{"formula": "monoclinic TlFeSe2", "sg": "C2/m", "case": "(100)-oriented surface, 5.1 Å thin film", "xc": "DFT (r2SCAN)", "density of states within about 0.2 eV of the Fermi level [states/eV per atom]": 0.372, "spin polarisation near the Fermi level [%]": 67.20, "largest spin moment on one atom [μB]": 2.540}
{"formula": "hexagonal Co4Ni3", "sg": "P6_3/m", "case": "(0001)-oriented surface, 5.9 Å thin film", "xc": "DFT (r2SCAN)", "density of states within about 0.2 eV of the Fermi level [states/eV per atom]": 0.948, "spin polarisation near the Fermi level [%]": -72.88, "largest spin moment on one atom [μB]": 2.027}
{"formula": "hexagonal V2IrC", "sg": "P6_3/mmc", "xc": "hybrid DFT (HSE06)", "density of states within about 0.2 eV of the Fermi level [states/eV per atom]": 0.450}
{"formula": "tetragonal Ti2Ta5", "sg": "I4/mmm", "case": "(100)-oriented surface, 6.5 Å thin film", "xc": "DFT (r2SCAN)", "density of states within about 0.2 eV of the Fermi level [states/eV per atom]": 1.108}
{"formula": "tetragonal TaVW4", "sg": "P4/mmm", "case": "(110)-oriented surface, 4.4 Å thin film", "xc": "DFT (r2SCAN)", "density of states within about 0.2 eV of the Fermi level [states/eV per atom]": 1.226}
{"formula": "orthorhombic HfZr2Ti2N5", "sg": "Immm", "case": "(010)-oriented surface, 8.9 Å thin film", "xc": "DFT (PBEsol)", "density of states within about 0.2 eV of the Fermi level [states/eV per atom]": 0.480}
{"formula": "monoclinic TaSn4S5Se5", "sg": "Cm", "case": "ultrathin sheet, 2-layer", "xc": "DFT (LDA)", "density of states within about 0.2 eV of the Fermi level [states/eV per atom]": 0.119}
{"formula": "tetragonal WIr2Al", "sg": "P4/mmm", "case": "(110)-oriented surface, 4.0 Å thin film", "xc": "DFT (PBEsol)", "density of states within about 0.2 eV of the Fermi level [states/eV per atom]": 0.825}